Relaxed structures from a DFT study of interstitial F at the Si core of the basal 90° Shockley partial in SiC (P63mc)

They can include metastable forms and reference structures, such as a clean host or a free molecule. Learned potentials proposed many of the starting structures, and made any amorphous part.

The defect in the dipole's cell (C448FSi448, charge -1), relaxed in r2SCAN:
897
Lattice="19.5527 -20.1928 -1.5565 17.7566 20.1928 1.5522 0 0 12.3107" pbc="T T T"
Si 8.975 -2.386 -0.186
C 8.891 -5.503 -0.064
C 17.581 -17.965 -0.017
Si 19.37 -17.343 -0.011
C 19.456 -15.449 -0.012
Si 15.939 -14.795 -0.013
Si 21.244 -14.824 -0.013
C 15.971 -12.904 -0.013
C 21.284 -12.922 -0.014
Si 14.206 -12.274 -0.014
Si 19.513 -12.287 -0.013
Si 24.853 -12.312 -0.021
C 14.206 -10.4 -0.014
C 19.522 -10.396 -0.012
C 24.866 -10.403 -0.015
Si 12.43 -9.789 -0.015
Si 17.744 -9.764 -0.012
Si 23.085 -9.756 -0.013
Si 28.435 -9.768 -0.015
C 12.413 -7.915 -0.02
C 17.722 -7.872 -0.011
C 23.077 -7.846 -0.01
C 28.448 -7.845 -0.006
Si 8.884 -7.352 -0.036
Si 14.173 -7.281 -0.013
Si 19.492 -7.239 -0.01
Si 24.861 -7.198 -0.009
Si 30.237 -7.21 -0.017
C 14.131 -5.404 -0.009
C 19.437 -5.35 -0.007
C 24.832 -5.289 -0.003
C 30.266 -5.294 -0.02
Si 10.646 -4.887 -0.02
Si 5.409 -4.812 -0.022
Si 15.876 -4.747 -0.006
Si 21.204 -4.704 -0.008
Si 32.083 -4.69 -0.012
Si 26.624 -4.623 0.03
C 10.653 -3.056 -0.009
C 5.492 -2.926 -0.02
C 15.773 -2.856 0.002
C 21.082 -2.81 -0.006
C 32.168 -2.785 -0.017
Si 13.99 -2.254 0.004
Si 3.791 -2.238 0.009
Si 19.266 -2.196 -0.002
Si 24.639 -2.115 0.011
Si 30.377 -2.11 -0.032
C 13.783 -0.366 0.028
C 19.044 -0.311 0.005
C 36.014 -0.304 -0.008
C 26.567 -2.688 0.096
C 4.056 -0.346 0.07
Si 5.933 0.243 0.121
Si 11.991 0.228 0.071
Si 27.163 0.532 0.353
Si 9.406 0.204 1.201
C 8.073 -3.028 1.362
Si 25.077 0.534 1.409
C 8.968 2.094 1.412
C 20.233 -17.98 1.531
C 22.12 -15.467 1.528
C 16.808 -15.432 1.524
Si 23.92 -14.852 1.52
Si 18.585 -14.808 1.525
C 13.327 -12.88 1.526
C 18.624 -12.912 1.525
C 23.954 -12.942 1.52
Si 16.858 -12.28 1.525
Si 22.179 -12.296 1.524
C 11.55 -10.407 1.524
C 16.861 -10.397 1.525
C 22.192 -10.396 1.526
C 27.54 -10.417 1.521
Si 9.774 -9.806 1.522
Si 15.086 -9.775 1.525
Si 20.41 -9.761 1.527
Si 25.762 -9.757 1.524
C 9.766 -7.941 1.51
C 15.064 -7.892 1.525
C 20.393 -7.862 1.529
C 25.764 -7.837 1.529
Si 11.531 -7.324 1.525
Si 16.826 -7.255 1.528
Si 22.17 -7.224 1.53
Si 27.553 -7.193 1.533
C 6.258 -5.455 1.515
C 11.51 -5.463 1.528
C 16.773 -5.37 1.532
C 22.12 -5.331 1.532
C 27.562 -5.275 1.545
Si 8.03 -4.877 1.456
Si 13.243 -4.786 1.529
Si 18.529 -4.724 1.533
Si 23.896 -4.674 1.534
Si 29.387 -4.658 1.531
C 2.89 -2.871 1.54
C 13.168 -2.896 1.542
C 18.41 -2.832 1.537
C 23.776 -2.781 1.539
C 29.458 -2.761 1.531
Si 6.374 -2.358 1.525
Si 11.397 -2.311 1.526
Si 16.61 -2.216 1.543
Si 21.939 -2.174 1.537
Si 33.119 -2.174 1.525
C 1.347 -0.317 1.549
C 21.688 -0.29 1.538
C 33.363 -0.281 1.497
Si 19.891 0.329 1.545
Si 35.162 0.336 1.521
Si 29.923 0.392 1.518
C 3.354 2.193 1.549
C 19.723 2.223 1.545
Si 5.182 2.795 1.543
Si 10.753 2.756 1.515
Si 16.152 2.822 1.547
Si 21.47 2.866 1.544
Si 31.856 2.893 1.539
C 5.249 4.695 1.534
C 10.688 4.658 1.53
C 16.066 4.713 1.543
C 21.394 4.753 1.547
C 31.922 4.781 1.54
Si 7.057 5.306 1.507
Si 12.47 5.314 1.539
Si 17.837 5.356 1.544
Si 28.425 5.458 1.545
C 7.078 7.225 1.526
C 12.445 7.224 1.54
C 17.797 7.252 1.544
C 23.117 7.287 1.547
C 28.426 7.325 1.54
Si 10.656 7.851 1.537
Si 16.013 7.87 1.543
Si 21.341 7.89 1.545
Si 26.651 7.918 1.546
C 10.66 9.766 1.541
C 16.008 9.765 1.543
C 21.329 9.768 1.542
C 26.645 9.78 1.537
Si 14.23 10.402 1.543
Si 19.558 10.398 1.543
Si 24.868 10.385 1.539
C 14.254 12.308 1.545
C 19.573 12.289 1.544
C 24.867 12.253 1.534
Si 16.041 12.93 1.545
Si 21.348 12.9 1.541
C 16.098 14.824 1.547
C 21.39 14.782 1.542
Si 17.892 15.45 1.548
Si 16.257 17.994 1.55
Si 27.66 -2.096 1.604
C 11.155 -0.421 1.592
C 16.386 -0.331 1.561
Si 3.153 0.302 1.566
Si 14.569 0.285 1.584
C 14.38 2.178 1.551
C 30.083 2.289 1.552
C 24.909 2.389 1.553
Si 26.662 2.989 1.597
C 26.664 4.849 1.57
Si 23.146 5.406 1.552
C 18.007 17.346 1.554
C 28.155 -0.239 1.725
C 6.746 -0.523 1.757
C 8.278 -0.527 2.471
Si 8.809 -2.358 2.905
Si 8.884 -7.339 3.044
C 8.879 -5.479 3.019
Si 10.619 -4.831 3.049
Si 24.684 -2.118 3.05
C 24.413 -0.232 3.008
C 30.821 -0.249 3.009
Si 32.563 0.36 3.048
Si 7.942 2.718 2.971
C 7.955 4.639 3.025
C 17.577 -17.964 3.062
Si 19.367 -17.341 3.067
C 19.454 -15.448 3.065
Si 15.951 -14.781 3.064
Si 21.241 -14.823 3.064
C 15.979 -12.895 3.065
C 21.283 -12.922 3.063
Si 14.211 -12.274 3.066
Si 19.512 -12.287 3.065
Si 24.855 -12.314 3.057
C 14.209 -10.401 3.065
C 19.521 -10.396 3.066
C 24.867 -10.404 3.062
Si 12.433 -9.793 3.063
Si 17.743 -9.765 3.066
Si 23.086 -9.757 3.065
Si 28.435 -9.767 3.061
C 12.419 -7.924 3.058
C 17.721 -7.873 3.067
C 23.078 -7.847 3.068
C 28.448 -7.846 3.068
Si 14.175 -7.282 3.062
Si 19.491 -7.24 3.068
Si 24.862 -7.201 3.068
Si 30.237 -7.21 3.073
C 14.134 -5.405 3.064
C 19.435 -5.352 3.071
C 24.835 -5.293 3.069
C 30.268 -5.295 3.08
Si 5.41 -4.818 3.064
Si 15.876 -4.745 3.071
Si 21.202 -4.706 3.072
Si 32.09 -4.698 3.072
Si 26.628 -4.626 3.075
C 5.497 -2.94 3.072
C 10.576 -2.936 3.056
C 15.77 -2.853 3.079
C 21.078 -2.815 3.074
C 32.188 -2.803 3.075
C 26.577 -2.691 3.072
Si 3.786 -2.248 3.079
Si 13.98 -2.247 3.086
Si 19.264 -2.198 3.076
Si 30.414 -2.115 3.069
C 3.974 -0.35 3.108
C 13.697 -0.366 3.141
C 19.041 -0.314 3.076
C 36.004 -0.302 3.072
Si 5.766 0.24 3.145
Si 0.504 0.321 3.091
Si 17.246 0.311 3.088
Si 22.557 0.36 3.056
C 6.069 2.13 3.066
C 11.662 2.119 3.086
C 17.068 2.205 3.083
C 22.354 2.25 3.085
C 32.713 2.256 3.071
C 27.527 2.378 3.142
Si 2.487 2.83 3.091
Si 13.453 2.782 3.09
Si 18.825 2.844 3.081
Si 24.074 2.93 3.107
Si 34.485 2.87 3.073
Si 29.276 2.998 3.088
C 13.377 4.68 3.081
C 18.739 4.733 3.082
C 24.029 4.806 3.101
C 29.301 4.854 3.079
Si 9.759 5.277 3.064
Si 15.157 5.335 3.083
Si 20.5 5.376 3.084
Si 25.782 5.45 3.103
Si 31.07 5.437 3.079
C 9.759 7.204 3.074
C 15.122 7.239 3.082
C 20.462 7.266 3.083
C 25.769 7.317 3.087
Si 7.978 7.859 3.068
Si 13.334 7.859 3.081
Si 18.683 7.88 3.082
Si 23.993 7.907 3.085
Si 29.311 7.921 3.08
C 13.334 9.765 3.082
C 18.672 9.767 3.082
C 23.984 9.774 3.079
Si 11.555 10.416 3.08
Si 16.899 10.4 3.082
Si 22.212 10.393 3.081
C 11.573 12.338 3.084
C 16.92 12.298 3.084
C 22.217 12.273 3.079
Si 18.7 12.919 3.083
Si 23.991 12.869 3.073
Si 13.368 12.95 3.083
C 13.416 14.85 3.084
C 18.755 14.809 3.086
Si 20.54 15.428 3.084
Si 15.223 15.467 3.086
C 15.332 17.366 3.087
Si 18.912 17.979 3.093
Si 11.821 0.219 3.187
Si 27.872 0.559 3.438
Si 8.34 0.213 4.293
C 8.058 -3.007 4.495
Si 29.969 0.541 4.469
C 8.796 2.08 4.502
C 20.232 -17.979 4.605
Si 22.037 -17.36 4.609
C 22.12 -15.465 4.602
C 16.807 -15.433 4.604
Si 23.919 -14.851 4.595
Si 18.585 -14.809 4.605
C 13.327 -12.881 4.605
C 18.624 -12.913 4.604
C 23.954 -12.941 4.596
Si 16.858 -12.279 4.605
Si 22.179 -12.296 4.601
C 11.551 -10.407 4.602
C 16.861 -10.396 4.605
C 22.191 -10.397 4.603
C 27.54 -10.417 4.598
Si 9.774 -9.807 4.598
Si 15.086 -9.773 4.604
Si 20.41 -9.76 4.605
Si 25.761 -9.758 4.602
C 9.767 -7.943 4.583
C 15.063 -7.889 4.603
C 20.394 -7.861 4.607
C 25.763 -7.839 4.606
Si 11.53 -7.322 4.589
Si 16.826 -7.254 4.606
Si 22.172 -7.222 4.608
Si 27.551 -7.194 4.605
C 6.258 -5.461 4.596
C 11.508 -5.457 4.582
C 16.773 -5.37 4.609
C 22.126 -5.327 4.609
C 27.547 -5.279 4.609
Si 8.022 -4.868 4.555
Si 13.249 -4.797 4.603
Si 18.529 -4.725 4.611
Si 23.908 -4.668 4.609
Si 29.342 -4.612 4.606
C 2.893 -2.865 4.62
C 13.182 -2.917 4.614
C 18.41 -2.833 4.615
C 23.805 -2.769 4.598
C 29.347 -2.638 4.599
Si 11.416 -2.364 4.626
Si 6.377 -2.299 4.608
Si 16.613 -2.216 4.618
Si 21.954 -2.171 4.606
Si 33.128 -2.175 4.607
C 1.361 -0.317 4.639
C 16.402 -0.33 4.625
C 21.688 -0.29 4.584
C 33.366 -0.282 4.602
Si 14.595 0.286 4.641
Si 19.892 0.328 4.604
Si 35.16 0.337 4.614
Si 25.122 0.39 4.617
C 3.368 2.188 4.633
C 14.396 2.18 4.623
C 19.717 2.223 4.618
C 24.963 2.294 4.638
C 30.146 2.395 4.614
Si 10.683 2.683 4.598
Si 5.202 2.781 4.627
Si 16.161 2.825 4.622
Si 21.462 2.867 4.62
Si 31.894 2.937 4.613
C 10.655 4.617 4.61
C 5.256 4.685 4.614
C 16.071 4.715 4.62
C 21.391 4.756 4.621
C 26.662 4.849 4.642
C 31.944 4.812 4.616
Si 7.064 5.292 4.587
Si 12.453 5.294 4.616
Si 17.84 5.357 4.621
Si 23.14 5.42 4.627
Si 28.427 5.454 4.628
C 7.08 7.218 4.603
C 12.437 7.213 4.618
C 17.799 7.253 4.621
C 23.113 7.296 4.623
C 28.427 7.323 4.62
Si 10.654 7.851 4.614
Si 16.014 7.871 4.62
Si 21.339 7.893 4.621
Si 26.651 7.917 4.624
C 10.66 9.767 4.618
C 16.008 9.766 4.621
C 21.327 9.771 4.62
C 26.644 9.778 4.615
Si 14.231 10.404 4.62
Si 19.557 10.398 4.621
Si 24.869 10.387 4.617
C 14.253 12.31 4.622
C 19.572 12.288 4.622
C 24.868 12.257 4.611
Si 16.041 12.931 4.623
Si 21.347 12.899 4.62
C 16.098 14.825 4.624
C 21.389 14.78 4.621
Si 17.892 15.452 4.625
C 18.006 17.35 4.631
Si 16.254 17.995 4.628
Si 27.385 -2.08 4.671
C 6.594 -0.403 4.687
Si 3.18 0.297 4.665
Si 26.672 2.989 4.667
C 11.024 -0.535 4.836
C 26.899 -0.234 4.799
C 9.483 -0.555 5.513
Si 8.975 -2.386 5.97
C 17.581 -17.964 6.139
Si 19.37 -17.342 6.144
C 19.456 -15.449 6.143
Si 15.941 -14.792 6.142
Si 21.244 -14.824 6.143
C 15.973 -12.902 6.143
C 21.284 -12.923 6.141
Si 14.208 -12.272 6.143
Si 19.513 -12.288 6.142
Si 24.853 -12.312 6.135
C 14.206 -10.398 6.142
C 19.522 -10.396 6.143
C 24.866 -10.404 6.14
Si 12.43 -9.789 6.141
Si 17.744 -9.764 6.144
Si 23.084 -9.758 6.143
Si 28.435 -9.766 6.138
C 12.413 -7.914 6.136
C 17.722 -7.872 6.145
C 23.075 -7.851 6.146
C 28.446 -7.844 6.144
Si 8.884 -7.352 6.12
Si 14.173 -7.281 6.143
Si 19.492 -7.239 6.146
Si 24.858 -7.203 6.147
Si 30.235 -7.208 6.138
C 8.891 -5.503 6.092
C 14.131 -5.404 6.146
C 19.438 -5.35 6.149
C 30.263 -5.294 6.133
Si 10.646 -4.887 6.136
Si 5.409 -4.812 6.133
Si 15.876 -4.747 6.149
Si 21.206 -4.704 6.149
Si 32.08 -4.689 6.143
C 10.653 -3.056 6.146
C 5.492 -2.926 6.136
C 21.085 -2.809 6.147
C 32.167 -2.784 6.137
Si 30.369 -2.11 6.13
C 24.222 -0.252 6.097
C 36.013 -0.303 6.147
C 30.654 -0.215 6.071
Si 22.492 0.357 6.134
Si 32.497 0.37 6.119
C 11.688 2.12 6.142
Si 7.953 2.721 6.09
C 7.958 4.642 6.125
Si 9.76 5.281 6.144
Si 7.978 7.86 6.145
C 24.831 -5.301 6.15
Si 26.635 -4.656 6.165
C 15.774 -2.856 6.157
C 26.593 -2.782 6.187
Si 13.99 -2.254 6.159
Si 3.791 -2.238 6.165
Si 19.269 -2.196 6.152
Si 24.66 -2.122 6.168
C 13.783 -0.366 6.183
C 4.056 -0.346 6.225
C 19.05 -0.311 6.154
Si 11.991 0.228 6.226
Si 0.499 0.322 6.165
Si 17.241 0.311 6.167
C 6.099 2.139 6.183
C 17.065 2.205 6.163
C 22.337 2.255 6.154
C 32.703 2.258 6.151
C 27.538 2.413 6.207
Si 13.465 2.794 6.153
Si 18.824 2.841 6.16
Si 24.062 2.937 6.162
Si 34.482 2.868 6.155
Si 29.282 2.971 6.167
C 13.382 4.687 6.156
C 18.739 4.731 6.16
C 24.025 4.812 6.157
C 29.304 4.84 6.164
Si 15.16 5.338 6.157
Si 20.501 5.376 6.161
Si 25.781 5.447 6.179
Si 31.069 5.435 6.157
C 9.76 7.207 6.151
C 15.124 7.24 6.158
C 20.462 7.266 6.16
C 25.769 7.316 6.165
Si 13.335 7.858 6.156
Si 18.683 7.879 6.16
Si 23.993 7.905 6.162
Si 29.312 7.923 6.158
C 13.335 9.763 6.157
C 18.672 9.767 6.16
C 23.984 9.774 6.156
Si 11.556 10.412 6.158
Si 16.899 10.4 6.16
Si 22.211 10.392 6.158
C 11.577 12.328 6.162
C 16.919 12.298 6.161
C 22.218 12.272 6.157
Si 13.369 12.948 6.163
Si 18.7 12.92 6.161
Si 23.992 12.867 6.152
C 13.42 14.846 6.166
C 18.755 14.81 6.163
Si 20.54 15.431 6.162
Si 15.225 15.466 6.165
C 15.338 17.364 6.167
Si 18.914 17.98 6.173
Si 5.933 0.243 6.277
Si 27.185 0.617 6.499
Si 9.406 0.204 7.356
C 8.073 -3.028 7.517
Si 8.03 -4.877 7.612
Si 25.095 0.54 7.568
C 8.968 2.094 7.567
C 20.233 -17.98 7.686
C 22.12 -15.467 7.683
C 16.809 -15.431 7.68
Si 23.92 -14.852 7.676
Si 18.585 -14.808 7.681
C 13.327 -12.879 7.681
C 18.625 -12.912 7.681
C 23.954 -12.942 7.676
Si 16.858 -12.28 7.681
Si 22.179 -12.296 7.68
C 11.55 -10.408 7.681
C 16.861 -10.396 7.681
C 22.191 -10.398 7.682
C 27.541 -10.415 7.677
Si 9.774 -9.806 7.678
Si 15.086 -9.774 7.682
Si 20.41 -9.762 7.683
Si 25.761 -9.758 7.68
C 9.766 -7.941 7.666
C 15.064 -7.891 7.681
C 20.392 -7.863 7.685
C 25.763 -7.841 7.685
Si 11.531 -7.324 7.68
Si 16.826 -7.255 7.684
Si 22.169 -7.226 7.685
Si 27.553 -7.196 7.689
C 6.258 -5.455 7.67
C 11.51 -5.463 7.684
C 16.774 -5.37 7.687
C 22.121 -5.335 7.688
C 27.562 -5.291 7.701
Si 13.243 -4.786 7.685
Si 18.53 -4.724 7.688
Si 23.899 -4.674 7.691
Si 29.381 -4.652 7.686
C 2.89 -2.87 7.695
C 13.168 -2.896 7.697
C 18.412 -2.831 7.691
C 23.772 -2.787 7.695
C 29.451 -2.759 7.686
Si 6.373 -2.358 7.681
Si 11.397 -2.311 7.681
Si 16.612 -2.215 7.698
Si 21.948 -2.17 7.691
Si 33.116 -2.174 7.68
F 25.912 -1.118 7.745
C 11.155 -0.421 7.747
C 1.346 -0.317 7.704
C 16.389 -0.33 7.715
C 21.683 -0.285 7.691
C 33.364 -0.28 7.652
Si 3.152 0.302 7.721
Si 14.57 0.285 7.738
Si 19.892 0.329 7.697
Si 35.161 0.336 7.677
Si 29.932 0.406 7.667
C 3.354 2.193 7.705
C 14.381 2.178 7.705
C 19.719 2.224 7.699
C 30.093 2.302 7.705
C 24.889 2.409 7.714
Si 5.182 2.795 7.698
Si 10.753 2.756 7.67
Si 16.153 2.822 7.702
Si 21.464 2.871 7.698
Si 31.861 2.899 7.695
Si 26.649 2.992 7.747
C 5.249 4.695 7.689
C 10.688 4.658 7.686
C 16.067 4.713 7.698
C 21.393 4.757 7.701
C 31.926 4.786 7.695
C 26.664 4.855 7.727
Si 7.057 5.306 7.663
Si 12.47 5.314 7.694
Si 17.838 5.356 7.699
Si 23.147 5.407 7.707
Si 28.425 5.462 7.7
C 7.078 7.226 7.681
C 12.445 7.224 7.696
C 17.798 7.252 7.699
C 23.117 7.288 7.702
C 28.427 7.328 7.696
Si 10.656 7.851 7.692
Si 16.013 7.87 7.698
Si 21.342 7.889 7.7
Si 26.651 7.918 7.702
C 10.66 9.767 7.696
C 16.007 9.765 7.699
C 21.329 9.768 7.697
C 26.644 9.78 7.693
Si 14.23 10.402 7.698
Si 19.558 10.398 7.698
Si 24.868 10.385 7.695
C 14.253 12.308 7.701
C 19.572 12.289 7.699
C 24.867 12.253 7.69
Si 16.04 12.93 7.701
Si 21.348 12.9 7.697
C 16.097 14.824 7.703
C 21.39 14.782 7.697
Si 17.892 15.45 7.704
C 18.007 17.346 7.709
Si 16.256 17.994 7.706
Si 27.616 -2.085 7.75
C 6.746 -0.523 7.913
C 28.187 -0.215 7.857
C 8.278 -0.527 8.626
Si 8.809 -2.358 9.06
Si 7.942 2.718 9.126
C 17.576 -17.964 9.219
Si 19.366 -17.342 9.223
C 19.453 -15.448 9.221
Si 15.949 -14.782 9.22
Si 21.241 -14.823 9.22
C 15.978 -12.896 9.221
C 21.283 -12.922 9.219
Si 14.209 -12.276 9.222
Si 19.512 -12.288 9.221
Si 24.855 -12.314 9.212
C 14.208 -10.403 9.221
C 19.521 -10.396 9.222
C 24.867 -10.404 9.218
Si 12.433 -9.794 9.219
Si 17.743 -9.765 9.222
Si 23.085 -9.758 9.22
Si 28.435 -9.765 9.219
C 12.42 -7.925 9.214
C 17.721 -7.873 9.223
C 23.076 -7.851 9.223
C 28.446 -7.843 9.23
Si 8.884 -7.339 9.2
Si 14.175 -7.282 9.218
Si 19.491 -7.24 9.224
Si 24.86 -7.203 9.224
Si 30.235 -7.208 9.23
C 8.879 -5.479 9.175
C 14.134 -5.405 9.22
C 19.436 -5.351 9.227
C 24.833 -5.302 9.228
C 30.265 -5.294 9.238
Si 5.41 -4.818 9.219
Si 10.619 -4.831 9.204
Si 15.876 -4.745 9.226
Si 21.204 -4.705 9.226
Si 32.086 -4.696 9.228
Si 26.634 -4.65 9.245
C 5.497 -2.94 9.227
C 10.576 -2.936 9.211
C 15.771 -2.852 9.234
C 21.079 -2.813 9.229
C 32.184 -2.801 9.232
Si 3.786 -2.248 9.235
Si 13.981 -2.247 9.241
Si 19.266 -2.196 9.232
Si 24.691 -2.095 9.201
Si 30.404 -2.113 9.215
C 19.04 -0.312 9.231
C 36.003 -0.302 9.228
C 24.318 -0.184 9.201
C 30.822 -0.246 9.164
Si 0.504 0.321 9.247
Si 17.245 0.312 9.242
Si 22.526 0.376 9.226
Si 32.562 0.36 9.204
C 6.069 2.13 9.221
C 11.662 2.119 9.241
C 17.067 2.206 9.239
C 22.335 2.265 9.243
C 32.713 2.257 9.228
Si 2.487 2.83 9.246
Si 13.453 2.782 9.245
Si 18.823 2.844 9.236
Si 34.485 2.871 9.229
Si 29.274 3 9.24
C 7.955 4.639 9.18
C 13.377 4.68 9.236
C 18.739 4.733 9.237
C 29.301 4.855 9.234
Si 9.759 5.277 9.22
Si 15.158 5.335 9.238
Si 20.5 5.377 9.239
Si 31.07 5.438 9.234
C 9.759 7.204 9.229
C 15.122 7.239 9.237
C 20.462 7.267 9.238
C 25.769 7.317 9.245
Si 7.978 7.86 9.224
Si 13.334 7.86 9.237
Si 18.683 7.88 9.237
Si 23.993 7.906 9.241
Si 29.311 7.92 9.236
C 13.333 9.765 9.238
C 18.672 9.767 9.237
C 23.983 9.774 9.235
Si 11.554 10.417 9.236
Si 16.899 10.4 9.237
Si 22.211 10.392 9.236
C 11.571 12.339 9.239
C 16.92 12.298 9.239
C 22.217 12.273 9.235
Si 18.7 12.919 9.239
Si 23.991 12.869 9.228
Si 13.366 12.951 9.238
C 18.755 14.809 9.241
C 13.413 14.85 9.239
Si 20.539 15.428 9.239
Si 15.221 15.468 9.241
C 15.33 17.366 9.242
Si 18.912 17.979 9.249
C 26.596 -2.771 9.285
C 13.698 -0.366 9.296
C 3.974 -0.35 9.264
Si 5.766 0.24 9.3
Si 11.821 0.219 9.342
C 27.524 2.381 9.294
Si 24.06 2.937 9.258
C 24.025 4.813 9.261
Si 25.78 5.448 9.26
Si 27.873 0.56 9.574
Si 8.34 0.213 10.448
Si 29.964 0.538 10.62
C 9.767 -7.943 10.738
Si 11.53 -7.322 10.744
C 11.508 -5.457 10.737
Si 8.022 -4.868 10.711
C 8.058 -3.006 10.651
C 8.796 2.08 10.657
Si 7.064 5.292 10.742
C 20.232 -17.979 10.76
Si 22.037 -17.36 10.764
C 22.12 -15.466 10.757
C 16.805 -15.434 10.759
Si 23.919 -14.851 10.751
Si 18.584 -14.81 10.76
C 13.323 -12.888 10.76
C 18.624 -12.913 10.76
C 23.954 -12.941 10.751
Si 16.857 -12.28 10.761
Si 22.179 -12.296 10.757
C 11.551 -10.408 10.757
C 16.861 -10.397 10.761
C 22.191 -10.397 10.759
C 27.54 -10.416 10.755
Si 9.774 -9.807 10.753
Si 15.086 -9.773 10.759
Si 20.411 -9.76 10.76
Si 25.761 -9.757 10.758
C 15.064 -7.889 10.759
C 20.394 -7.86 10.762
C 25.763 -7.838 10.764
Si 16.826 -7.254 10.761
Si 22.172 -7.221 10.762
Si 27.551 -7.191 10.773
C 6.258 -5.461 10.752
C 16.773 -5.37 10.765
C 22.126 -5.326 10.765
C 27.546 -5.276 10.791
Si 13.25 -4.797 10.759
Si 18.529 -4.724 10.766
Si 23.907 -4.664 10.761
Si 29.341 -4.611 10.765
C 2.893 -2.865 10.775
C 13.182 -2.917 10.769
C 18.411 -2.832 10.77
C 23.801 -2.765 10.759
C 29.345 -2.637 10.763
Si 11.416 -2.364 10.781
Si 6.377 -2.299 10.763
Si 16.613 -2.216 10.774
Si 21.95 -2.168 10.762
Si 33.127 -2.175 10.761
Si 27.38 -2.082 10.827
C 6.594 -0.403 10.842
C 1.361 -0.317 10.794
C 16.402 -0.33 10.781
C 21.666 -0.289 10.751
C 33.364 -0.282 10.759
Si 3.18 0.297 10.821
Si 14.595 0.287 10.797
Si 19.881 0.329 10.766
Si 35.159 0.337 10.77
Si 25.089 0.396 10.757
C 3.368 2.188 10.788
C 14.396 2.18 10.779
C 19.712 2.224 10.777
C 24.953 2.299 10.793
C 30.14 2.391 10.77
Si 10.684 2.683 10.754
Si 5.202 2.781 10.782
Si 16.161 2.825 10.778
Si 21.455 2.872 10.777
Si 31.889 2.936 10.768
Si 26.665 2.973 10.823
C 10.655 4.617 10.765
C 5.256 4.685 10.77
C 16.071 4.715 10.776
C 21.388 4.759 10.781
C 26.662 4.838 10.801
C 31.941 4.81 10.771
Si 12.453 5.295 10.771
Si 17.84 5.357 10.777
Si 23.138 5.422 10.785
Si 28.425 5.448 10.783
C 7.081 7.218 10.759
C 12.437 7.213 10.773
C 17.799 7.253 10.776
C 23.112 7.297 10.781
C 28.426 7.319 10.777
Si 10.654 7.852 10.769
Si 16.014 7.871 10.775
Si 21.338 7.893 10.778
Si 26.651 7.916 10.78
C 10.66 9.767 10.773
C 16.008 9.766 10.776
C 21.327 9.771 10.775
C 26.644 9.777 10.77
Si 14.23 10.404 10.775
Si 19.557 10.398 10.776
Si 24.869 10.386 10.772
C 14.252 12.311 10.777
C 19.572 12.288 10.777
C 24.868 12.257 10.767
Si 16.04 12.931 10.778
Si 21.347 12.899 10.775
C 16.097 14.825 10.779
C 21.389 14.78 10.776
Si 17.892 15.452 10.78
C 18.006 17.35 10.786
Si 16.253 17.995 10.783
C 26.878 -0.238 10.931
C 11.025 -0.534 10.991
C 9.483 -0.555 11.668
C 30.645 -0.216 12.229
Si 7.953 2.721 12.245
C 24.226 -0.258 12.272
Si 0.5 0.322 12.321
Si 17.237 0.311 12.326
Si 22.482 0.352 12.291
Si 32.494 0.37 12.275
C 6.099 2.139 12.338
C 11.688 2.12 12.297
C 17.064 2.205 12.321
C 22.342 2.251 12.31
C 32.699 2.257 12.306
Si 13.465 2.794 12.309
Si 18.823 2.842 12.318
Si 24.064 2.938 12.313
Si 29.265 2.945 12.324
Si 34.48 2.867 12.31
C 7.958 4.642 12.28
C 13.382 4.687 12.311
C 18.738 4.732 12.317
C 24.025 4.809 12.317
C 29.293 4.821 12.32
Si 9.76 5.281 12.299
Si 15.16 5.338 12.313
Si 20.499 5.376 12.319
Si 25.782 5.443 12.333
Si 31.062 5.424 12.312
C 9.76 7.207 12.307
C 15.124 7.24 12.313
C 20.461 7.266 12.317
C 25.769 7.313 12.321
Si 7.978 7.86 12.301
Si 13.335 7.858 12.311
Si 18.683 7.88 12.316
Si 23.993 7.905 12.318
Si 29.31 7.92 12.313
C 13.335 9.763 12.313
C 18.672 9.767 12.315
C 23.984 9.773 12.312
Si 11.556 10.412 12.313
Si 16.898 10.4 12.315
Si 22.212 10.392 12.314
C 11.577 12.328 12.317
C 16.919 12.298 12.316
C 22.218 12.272 12.313
Si 13.369 12.948 12.318
Si 18.7 12.92 12.316
Si 23.992 12.866 12.307
C 13.42 14.847 12.321
C 18.755 14.81 12.318
Si 20.54 15.431 12.317
Si 15.225 15.466 12.32
C 15.337 17.364 12.323
Si 18.914 17.98 12.328
C 27.512 2.353 12.375
